DFT results

formula	space group	system	theory	remark	result
zinc-blende ZnS(110), with one H2S for each top Zn, a third of them split into SH and H	-	surface S atom (bonded to 2 H; donating 2 H bonds to S; 1.9 Å above the adsorbate-free surface's top heavy atom) beside reacted EtSH (bonded to the surface, from which H2S came loose), coverage 0.82 per nm²	r2SCAN on r2SCAN+rVV10 geometries	the surface is metastable, as it has a lower form; other products may be lower	Bader charge on S in the ground state -0.08 e; final-state partial charge on S from Bader analysis, including the charge of the core hole -0.07 e
As_Ga near the Al2O3/In0.5Ga0.5As(110) interface	-	5.0 Å into the In0.5Ga0.5As from interface 2, the lower (110) face of In0.5Ga0.5As against Al2O3, at a site bonded to 4 As	DFT-r2SCAN	one site in one model; shallow levels aren't counted	most stable defect charge state with the Fermi energy at the valence-band maximum of In0.5Ga0.5As 1 e; favored charge state under n-type-limit conditions, E_F = E_C of In0.5Ga0.5As 0.00 e
AlN(0001), with three F for every four top Al atoms	-	surface Al atom (bonded to 3 N, and to Cl of the adsorbate; 1.7 Å below the adsorbate-free surface's top heavy atom) beside reacted SiMe3Cl (split into C3H9Si (on F) and Cl (on Al)), coverage 1.00 per nm²	r2SCAN ΔSCF on r2SCAN+rVV10 geometries	its lab check passed, but had no case like this; the slab has an unscreened polarization field; the slab's own field lowers the top's lines by roughly 0.55 eV against the substrate's; its calibration, in a metal, may not carry over; other products may be lower	Al 2p3/2 binding energy (referenced to the vacuum level of the adsorbate-free surface, calibrated to one measured line) 79.95 eV
W monomer on Cu(100) with a quarter of the first-layer atoms replaced by Cr	-	-	transition-state theory on r2SCAN+rVV10	not checked against measurements; the adatom is metastable, as it's lower once it enters or rearranges the surface; functionals disagree on its spin; the added element's arrangement is assumed; the prefactor is assumed, and may be tenfold off	rate constant k_ex(25 °C) per path for exchange with a surface atom 2000 s⁻¹; rate constant k_ex(100 °C) per path for exchange with a surface atom 210000 s⁻¹; rate constant k_ex(250 °C) per path for exchange with a surface atom 4.3e+07 s⁻¹; rate constant k_ex(400 °C) per path for exchange with a surface atom 8.8e+08 s⁻¹
zincblende GaP	F-43m, no. 216	rhodium substitutional on gallium (Rh_Ga), charge +2, atom: Ga with 4 P at 2.35 to 2.42 Å, 3.8 Å from the defect	r2SCAN ΔSCF	such values missed their lab check, which had only other elements; one k-point can split like atoms by about 0.3 eV	binding-energy shift of the Ga 2p photoemission peak from its position in the defect-free material 0.46 eV; Ga 2p initial-state CLS vs. defect-free bulk 0.53 eV; final-state contribution to the Ga 2p core-level shift relative to the perfect crystal -0.07 eV
amorphous indium gallium zinc oxide with an atomic ratio of In:Ga:Zn = 4:1:1	-	Zn atom (bonded to 4 O; 3.92 Å from the defect) at an O vacancy holding one H (charge +1; as H on metal; the missing O was bonded to 3 In; nearest metals In at 2.1 Å, In at 2.3 Å, In at 2.5 Å, In at 3.1 Å and In at 3.2 Å)	DFT-r2SCAN	not checked against measurements; a learned potential made the glass; without the cell's charged background, about 0.2 eV higher per unit of positive charge; with the core hole its sign may differ	initial-state ΔBE(Zn 1s) vs. the Zn mean in the defect-free film 0.14 eV; initial-state Zn 1s core-level binding energy shift relative to the same atom in the defect-free structure 0.08 eV
reaction Ir(C2H4)2(acac)* → Ir(C2H4)(acac)* + C2H4* on Ir(111) precovered with 7.4 O per nm²	-	1.61 nm² cell, acac: acetylacetonate	rev-vdW-DF2	this method missed its lab check on clean surfaces' barriers; the clean surface's value is doubtful; it binds differently on the clean surface	transition-state energy relative to that on the clean surface, both referenced to the gas phase 1.49 eV
pristine Ru(0001)	-	band of the skeletal bend at C bonded to two C, O and Ru (mixed with the skeletal bend at CH bonded to two C and Ru; the highest in wavenumber of 4 such; one mode per cell) at the reacting site after the step Cu(acac)2 → Cu(acac)* + acac*, 1.0 nm² cell	r2SCAN+rVV10	not checked against measurements; the product may have lower forms	integrated IR absorption intensity per cell, polarised along the surface normal 5.7 km/mol
AlH(CH3)2* → Al(CH3)2* + H* on Br-precovered, Al-terminated Al3Ta(110) (7.2 Br/nm²)	-	1.4 nm² cell	harmonic transition-state theory on r2SCAN+rVV10//rev-vdW-DF2	the same calculation in rev-vdW-DF2 missed its lab check on clean surfaces' barriers; the layer has a lower arrangement that the search missed; the barrier may be too high, as the path starts above the reactants' lowest state; the saddle has no imaginary mode on a rigid slab; the surface itself rearranges; counts from the reactant's rearranged layer; the top may be too high, as its layer is in a higher form than the reactant's; may include a further rebuilding of the surface; any barrier to entering the layer is left out	log10(reaction probability per collision from the gas) at 300 °C, site blocking by the layer ignored -4.4
Ti2CN	I4_1/amd, no. 141	indium substitutional on nitrogen (In_N), an ordered alloy	DFT-r2SCAN	not checked against measurements	E_sol(In) vs. bulk In and N2 10.17 eV
amorphous InGaO_x (In/Ga = 1/2)	-	O atom (neighbours Ga at 1.84 Å (which has 4 O), Ga at 1.84 Å (4 O), In at 2.14 Å (7 O)), defect-free, quenched sample 3, 1 eV broadening, energy scale calibrated to ZnO's measured peak	LAK with a full core hole on r2SCAN geometries	not checked against measurements; a learned potential made the glass	σ_peak (O K-edge absorption, 1st of 3 peaks) 1.06 Mb; O K-edge absorption cross section at the 2nd of 3 peaks 0.95 Mb; oxygen K-edge X-ray absorption cross section at peak 3 of 3 0.41 Mb
amorphous indium gallium zinc oxide with an atomic ratio of In:Ga:Zn = 1:4:1	-	Ga atom (neighbours O at 1.84, 1.86 and 1.94 Å; H at 1.58 Å; nearest metal Ga at 3.09 Å; 1.58 Å from the defect) at an O vacancy holding one H (charge +1; as H on metal; the missing O was bonded to 2 Ga and 1 Zn; nearest metals Ga at 1.7 Å, Ga at 2.2 Å, Zn at 2.7 Å, Ga at 2.9 Å and Ga at 3.5 Å)	LAK ΔSCF on r2SCAN geometries	not checked against measurements; a learned potential made the glass; without the cell's charged background, about 0.2 eV higher per unit of positive charge	Ga 2p chemical shift in binding energy, referenced to the average of all Ga sites in the defect-free film 0.15 eV
wurtzite GaN	P63mc	Pd on Ga's site, charge -1, spin 1, about Cs symmetry	PBEsol on HSE06 geometries	-	net spin magnetization summed over all Ga sites 0.09 electrons; net spin magnetization summed over all N sites 0.88 electrons; net spin magnetization summed over all Pd sites 1.03 electrons
an O vacancy near the interface of amorphous La2O3 on amorphous SiO2	-	4.1 Å into the amorphous La2O3 from interface 1, at a site bonded to 4 La	TASK	one site in one model; not converged with the cell's size; the same calculation in HSE06 missed its lab check	+1/0 trap level above the valence band edge of amorphous La2O3 3.78 eV
diamond cubic Si	Fd-3m	S on Si's site next to Te on Si's site, charge +1, nearly C3v symmetry, atom: the defect's S, with 3 Si as neighbours	DFT-r2SCAN	a nearby empty level may soften the modes too much	largest wavenumber from the one-atom partial Hessian (rest of the lattice frozen) 293 cm⁻¹; Einstein wavenumber along the intermediate principal axis (all other atoms fixed) 256 cm⁻¹; Einstein-oscillator wavenumber ν̃_E for one atom vibrating along its axis of smallest force constant in an otherwise rigid lattice 174 cm⁻¹; highest single-atom vibrational wavenumber in a 64-site cell with one k-point and all other atoms frozen 296 cm⁻¹
aqueous oxidation of the Si-Sb bond of SiF3-SbH2 (a cluster model of antimony-doped silicon) by H2O2	-	3 further explicit waters, etchant at 1 mol/L, multistep oxidation	LC-ωPBE-D3(BJ)/SMD//B3LYP-D4	this method missed its lab check	largest free energy barrier at 25 °C measured from the reactants or any preceding minimum 75.6 kJ mol⁻¹; log10 of the Eyring rate constant per bond (s⁻¹) at 25 °C and 1 M etchant -0.5
amorphous tin zinc oxide (Sn:Zn = 1:2 in atomic ratio) with interstitial hydrogen	-	154-atom sample no. 2	HSE06 + transition-state theory with r2SCAN prefactors	a learned potential made the glass; the activation energy is too high, to judge by measurements on In-Ga-Zn oxides	Arrhenius activation energy of the defect diffusivity (q = +1, 100–400 °C) 1.19 eV; log10 of the diffusion pre-exponential factor D_0 in cm²/s, charge state +1, 100 to 400 °C -0.1
W(C2H5)F* dissociation into WF* and C2H5* on W(110)	-	-	rev-vdW-DF2	this method missed its lab check	activation energy (E_a) relative to the adsorbed reactant state 0.75 eV
adsorbate-free wurtzite-structure ZnO(10-10)	-	ordered monolayer of the carboxylic acid C7HF5O2 (R-COOH → RCOO* + H*, R = pentafluorophenyl, H* on a surface anion), 2.39 molecules per nm², 2 per cell	optB88-vdW on rev-vdW-DF2 geometries	not checked against measurements	average reaction energy per adsorbate (uncoated surface and gas as reference, negative = favourable) -3.05 eV
bare β-Si3N4(0001)	-	reaction Ti(NMe2)4 → Ti(NMe2)3* + NMe2* (dissociative adsorption), 1.50 nm² cell	r2SCAN+rVV10	-	computed energy gap of the unreacted thin slab including surface states 2.87 eV; computed thin-slab E_g at the TS including surface states 0.72 eV
amorphous Ga2O3	-	Ga atom (with a share of the trapped electrons; neighbours O at 1.86, 1.97 and 1.97 Å; nearest metal Ga at 2.62 Å; 1.56 Å from the defect) at an O vacancy (charge 0; the missing O was bonded to 3 Ga; nearest metals Ga at 1.6 Å, Ga at 1.7 Å, Ga at 1.8 Å, Ga at 3.2 Å and Ga at 3.4 Å)	HSE06 ΔSCF on r2SCAN geometries	not checked against measurements; a learned potential made the glass	Ga 2p chemical shift in binding energy, referenced to the average of all Ga sites in the defect-free film -0.59 eV
MoN	Pnma, no. 62	phosphorus interstitial defect (P_i), another low site, P takes a site of N and pushes that atom out, P next to 6 Mo and 7 N, host N displaced off the lattice sites, 0.07 Å from the nearest ideal N site	DFT-r2SCAN	not checked against measurements; the small cell strains the interstitial, raising its energy	E − E_ref (no ZPE, ref. = most stable site in r2SCAN, with P adjacent to 6 Mo + 7 N and host N moved off-lattice) 0.03 eV
flat-held layered hexagonal AlN containing P substituents on 4.17% of anion sites	-	stress-free, Al48P2N46 cell	HSE06 on r2SCAN+rVV10 geometries	this method missed its lab check	computed band-gap energy (counting any defect levels) 4.09 eV
single silicon vacancy near the boundary between SiO2 and (110) Si0.75Ge0.25 epitaxially strained to Si	-	2.9 Å into the Si0.75Ge0.25 from interface 1	DFT-HSE06	one site in one model; shallow levels aren't counted; includes a wider rearrangement of the stack; its rebonding leaves an atom further out short of a bond	most stable defect charge state with the Fermi energy at the valence-band maximum of Si0.75Ge0.25 0.00 e; favored charge state under n-type-limit conditions, E_F = E_C of Si0.75Ge0.25 -2 e